When an individual platinum atom adsorbed on Si(111) whose outermost atoms are each terminated by one fluorine atom is calculated with r2SCAN+rVV10 (remark: the adatom is metastable, as it's lower once it enters or rearranges the surface; it lies within the top layers, so is no ordinary adatom; an idealized termination), the distance to the nearest Si atom (at its lowest site) is 2.39 Å, the height above the clean surface's outermost atom (at its lowest site) is -1.67 Å and the magnitude of its Hirshfeld spin moment (at its lowest site) is 0.00 μB.